First-principles data

When an O atom (neighbours In at 2.13 Å (which has 5 O), In at 2.22 Å (5 O), In at 2.25 Å (5 O), In at 2.31 Å (6 O); 2.76 Å from the defect) at an O vacancy (charge +2; the missing O was bonded to 3 In; nearest metals In at 2.2 Å, In at 2.2 Å, In at 2.8 Å, In at 3.3 Å and In at 3.6 Å) in In-Zn-O in the amorphous phase (In:Zn at. ratio 2:1) (1 eV smearing, energy calibration from the experimental ZnO peak position) is calculated with r2SCAN with a full core hole (remark: not checked against measurements; a learned potential made the glass; includes a lasting rearrangement of the glass), the maximum cross-section σ_max of the 1st of 3 O K-edge absorption peaks is 1.33 Mb, the absolute height of the 2nd of 3 peaks in the oxygen K-edge absorption spectrum is 0.56 Mb and the O K-edge NEXAFS cross section at the 3rd of 3 maxima is 0.51 Mb. When an O atom (neighbours Ga at 1.82 Å (which has 4 O), Ga at 1.84 Å (4 O), Zn at 1.97 Å (3 O); 2.66 Å from the defect) at an O vacancy (charge 0; the missing O was bonded to 2 Ga and 2 Zn; nearest metals Ga at 1.2 Å, Zn at 1.8 Å, Zn at 1.9 Å, Ga at 2.6 Å and Ga at 2.9 Å) in reduced-density amorphous InGaZnO4 (ρ = 5.53 g cm⁻³) (1 eV smearing, energy calibration from the experimental ZnO peak position) is calculated with r2SCAN with a full core hole (remark: not checked against measurements; a learned potential made the glass), the maximum cross-section σ_max of the 1st of 2 O K-edge absorption peaks is 0.91 Mb and the absolute height of the 2nd of 2 peaks in the oxygen K-edge absorption spectrum is 1.32 Mb. When an O atom (neighbours Ga at 1.85 Å (which has 5 O), In at 2.16 Å (6 O), In at 2.23 Å (6 O)) in a-InGaZnO (In:Ga:Zn = 3:2:1) (quenched sample no. 3, free of defects, convolved with a 1 eV broadening function, energies calibrated on the observed peak of ZnO) is calculated with LAK with a full core hole on r2SCAN geometries (remark: not checked against measurements; a learned potential made the glass), the maximum cross-section σ_max of the 1st of 5 O K-edge absorption peaks is 0.75 Mb, the absolute height of the 2nd of 5 peaks in the oxygen K-edge absorption spectrum is 0.88 Mb, the O K-edge NEXAFS cross section at the 3rd of 5 maxima is 0.81 Mb, the O K-edge absorption cross section at the 4th of 5 peaks is 0.57 Mb and the O K-edge absorption cross section at the 5th of 5 peaks is 0.38 Mb. We ran LAK with a full core hole on r2SCAN geometries on an O atom (neighbours Ga at 1.81 Å (which has 4 O), Zn at 1.96 Å (4 O), Zn at 2.13 Å (6 O)) in Ga-Zn-O in the amorphous phase (Ga:Zn at. ratio 5:1) (quenched sample no. 5, free of defects, convolved with a 1 eV broadening function, energies calibrated on the observed peak of ZnO) (remark: not checked against measurements; a learned potential made the glass) and found that its maximum cross-section σ_max of the 1st of 4 O K-edge absorption peaks is 0.93 Mb, its absolute height of the 2nd of 4 peaks in the oxygen K-edge absorption spectrum is 0.93 Mb, its O K-edge NEXAFS cross section at the 3rd of 4 maxima is 0.54 Mb and its O K-edge absorption cross section at the 4th of 4 peaks is 0.35 Mb.